Simulation summary

a regular Si-O bond near the interface of amorphous SiO2 on amorphous InGaZnO4 (model 2) (2.1 Å into the amorphous SiO2 from interface 1, total charge 0, reaction: Si-O + NH3 → Si-NH2 + H-O) was studied in HISS (remark: one path at one site in one model; may include a change elsewhere in the stack; not checked against measurements), where its initial-state energy relative to the isolated neutral site and gas-phase NH3 equals 0.15 eV, its E_TS relative to neutral site + NH3(g) equals 2.12 eV and its energy of the final state with respect to the neutral site plus free NH3 equals 0.83 eV.